Computed values

the reaction RuCl4(g) + 2/3 B2H6(g) → Ru(s) + 4/3 BCl3(g) + 2 H2(g) was studied in optB88-vdW//rev-vdW-DF2 (remark: this method missed its lab check, putting depositions too far uphill), where its ΔE_elec of reaction equals -3.58 eV, its ΔG at 200 °C with each gas at 1 bar equals -4.61 eV, its ΔG at 300 °C with each gas at 1 bar equals -4.78 eV and its ΔG at 400 °C with each gas at 1 bar equals -4.95 eV.

Within RPBE//rev-vdW-DF2, the reaction Co(acac)2(g) + 2 Al(CH3)2Cl(g) → CoAl(s) + 1/2 AlCl3(g) + 1/2 AlCl(g) + 7/2 C2H4(g) + 4 CO(g) + 3 CH4(g) (acac: acetylacetonate) (remark: this method missed its lab check, putting depositions too far uphill) is found to have a ΔE_elec of reaction of 3.42 eV, a ΔG at 200 °C with each gas at 1 bar of -2.79 eV, a ΔG at 300 °C with each gas at 1 bar of -3.96 eV and a ΔG at 400 °C with each gas at 1 bar of -5.11 eV.